DFT results

## defect chalcopyrite In<sub>2</sub>CdTe<sub>4</sub>
HSE06+D3 results
K<sub>HSE06</sub>: 32 GPa
HSE06 shear modulus G: 17 GPa
modulus of elasticity (HSE06): 43 GPa
mean sound speed: 1.852 km s⁻¹
minimum single-crystal shear modulus G<sub>min</sub>: 9.4 GPa

## Be<sub>3</sub>ZnTe<sub>4</sub> in No. 215
r2SCAN+rVV10 results
magnetization M: 0.00 μB/atom

## P2-type CoNaO<sub>2</sub>
r2SCAN+rVV10 results
computed bandgap: 1.72 eV

## Bi<sub>2</sub>Sr<sub>5</sub>Te<sub>2</sub>Se<sub>6</sub> in No. 164
a photovoltaic cell's simulation (drift-diffusion, with HSE06's gap and AMSET on r2SCAN's bands) results
η<sub>cell</sub> under solar irradiation: 0 %